Computed values

According to r2SCAN+rVV10, ZnSnO2 (No. 99) (under 2 GPa) has an average volume per atom of 15 Å^3/atom.
At the rev-vdW-DF2 level, inverse perovskite LiBaF3 shows a theoretical E_g (direct) of 6.640 eV. In experiments on it, the band gap is 9.8 eV.
At the DFT-PBEsol level, CrNbN2 (No. 123) (-0.8% [001] uniaxial strain) shows a magnetization M of 0.6 μ_B/atom.
According to DFT-PBE, CoPd (No. 187) (same cell size and shape as CoFe) has an average distance from each atom to its closest neighbor of 2.418 Å and a mean distance between the palladium site and the 12 closest atoms of 2.436 Å.
At the PET-MAD-S 1.6 (machine-learned potential) level, SnSi4CGe4 (No. 8) (under biaxial strain of +1.6% in the (001) plane) shows an average volume per atom of 20 Å^3/atom.
According to DFT-PBEsol, ordered Co3As0.5P0.5 (No. 5) (under biaxial strain of -1% in the (010) plane) has a magnetization M of 0.7 μ_B/atom.
At the rev-vdW-DF2 level, SnZnSe2 (No. 99) shows a D_calc of 5.610 g cm⁻³, an average distance from each atom to its closest neighbor of 2.642 Å, a lattice parameter along the a axis of 5.071 Å, a cell length c of 3.937 Å and a mean distance between the selenium site and the 2 closest atoms of 2.541 Å.
According to DFT-PBE, PtNi3Ge2Si2 (No. 6) (under 3 GPa) has a distance from Pt to its farthest first-shell neighbor of 2.880 Å and a volumetric change of -1.911 %.
According to DFT-PBEsol, In4N3Cl3 (No. 8) has a minimum first-shell coordination distance d_min of Cl of 2.423 Å and a distance from Cl to its farthest first-shell neighbor of 2.813 Å.
According to DFT-r2SCAN, BiNbO4 (No. 115) has a lowest optical-branch frequency at the BZ center (negative for an imaginary mode) of -218.4 1/cm.
According to DFT-PBEsol, ordered Sc0.5In0.5N (No. 166) (under biaxial strain of +0.5% in the (0001) plane) has a strain energy of 0.807 meV/atom and a mean in-plane stress (negative in compression) of 2.134 GPa.
At the GFN1-xTB (tight binding) level, ordered Ge0.5Si2.5N4 (No. 6) shows a conduction-band effective mass of 0.88 m₀.